Simulation summary

1. VCu2, (101) film, about 10 Å thick ({331} on the underlying cubic axes), with Au for the outermost Cu: optPBE-vdW net magnetic moment μ 0.09 μ_B/atom
2. monoclinic FeCo3Ni2 in C2/m: HSE06 net magnetic moment μ 1.72 μ_B/atom
3. GdCuO2 in R-3m: r²SCAN net magnetic moment μ 1.75 μ_B/atom
4. monoclinic CaFeO2Cl in C2/m: HSE06 net magnetic moment μ 1.00 μ_B/atom
5. rhombohedral V7Fe6 in R-3m, (10-11) surface, slab thickness = 8.0 Å: r²SCAN (remark: doubtful) net magnetic moment μ 1.15 μ_B/atom
6. monoclinic MgMnBi2S4Br2 in C2/m, (110) surface, slab thickness = 11.1 Å: TASK (remark: not the ground state) net magnetic moment μ 0.50 μ_B/atom
7. rhombohedral V6Fe7 in R-3m, (10-11) surface, slab thickness = 11.8 Å: SOGGA (remark: doubtful) net magnetic moment μ 0.71 μ_B/atom
8. monoclinic Co4PdNi3 in C2/m, (010) surface, slab thickness = 5.0 Å: PBEsol net magnetic moment μ 1.20 μ_B/atom
9. trigonal Na3Li3Zn2NiO6 in P31m: PBEsol net magnetic moment μ 0.13 μ_B/atom
10. YMnSiN in P4/nmm, (100) surface, 5.4 Å film: r²SCAN net magnetic moment μ 0.60 μ_B/atom
11. Sc2MnNiO6 in P21/c, (010) surface, 10.7 Å film: r²SCAN+rVV10 (remark: not the ground state) net magnetic moment μ 0.50 μ_B/atom
12. LaY2Mn4Sn4 in Immm: PBEsol net magnetic moment μ 1.13 μ_B/atom
13. monoclinic Co4PtNi8 in C2/m, (110) surface, slab thickness = 9.6 Å: r²SCAN net magnetic moment μ 1.10 μ_B/atom
14. RbMgCrBr6, (11-20)-oriented film, thickness: approx. 10 Å: PBEsol net magnetic moment μ 0.33 μ_B/atom
15. MnAu4Ag in P4/mmm, (101) surface, 9.4 Å film: SCAN+rVV10 (remark: not the ground state) net magnetic moment μ 0.75 μ_B/atom
16. hexagonal Ru2Co in P-6m2, (11-20) surface, slab thickness = 7.9 Å: BLYP net magnetic moment μ 0.61 μ_B/atom